DFT results

When a Hg atom occupying an In lattice site in InSc₂N₃ (P3̄m1, trigonal) (in-plane biaxial strain of +3%, (0001) orientation (pseudocubic {111}), 1-in-4 substitution) is calculated with DFT (PBE) (remark: doubtful: it includes the strain energy of another functional's geometry), the substitution energy is 2.4 eV.
We ran PET-OMat-S (machine-learned potential) on TiNbO4 (Pc) and found that its elastic Debye temperature is 624.0 K.
We ran mBJ on AlSc₂N₃ (Immm, orthorhombic) and found that its hole mass (harmonic mean over directions) is 0.449 m_e.
We ran RPBE on In3GaP4 (P-43m) and found that its volume is 26 Å³ per atom.
When In₂Al₂AsSb₃ (Amm2, orthorhombic) is calculated with DFT (PBEsol), the mean distance from In to its 4 nearest neighbours is 2.761 Å.
We ran DFT (PBE) on Co₄Ti₄Sb₃As (P4̄3m, cubic) (remark: doubtful) and found that its mean electronic relative permittivity is 20.38 and its long-wavelength refractive index (mean over directions) is 4.514.
We ran PBE+D2 on an atomically thin sheet of CdP₂SnS₆ (R3̄, rhombohedral) (2L) (remark: doubtful: it includes the strain energy of another functional's geometry) and found that its cleavage energy is 0.2 J/m².
We ran DFT (PBE) on HfIrSi2 (Pmn21) and found that its density of states within about 0.2 eV of the Fermi level is 0.395 states/eV per atom.
When the (110) surface plane of gray tin (Sn) (4.7-Å-thick slab passivated with hydrogen) is calculated with DFT (LDA), the electron affinity is 4.0 eV.
We ran DFT (PBEsol) on the (112̄0) surface plane of theta-TaN (P6̄m2, hexagonal) (thickness t = 5.9 Å) and found that its surface energy is 3.4 J/m².
When the (001) surface of ScLuO3 (C2/m) (5.9 Å film) is calculated with DFT (PBEsol), the surface energy is 1.0 J/m².
We ran PBEsol+D3(BJ) on InGaAs2 (Pmc21) (remark: doubtful: it includes the strain energy of another functional's geometry) and found that its formation energy is -0.2 eV per atom.